First-principles data

Calculations on a top Al atom (originally bonded to 3 O) carrying 2 CF3COO (the surface has 2 H on its O atoms) on unmodified α-Al₂O₃(0001) surface (1.37 nm^2 surface supercell) with r2SCAN+rVV10 (remark: a state may be metastable) yield a Bader charge on Al of 2.60 e, a total net charge on the ligands (Bader) of -1.79 e, a distance the Al atom is displaced outwards of 0.98 Å, a shortest Al–surface bond length of 1.74 Å and a residual coordination number of the Al atom to the surface of 3.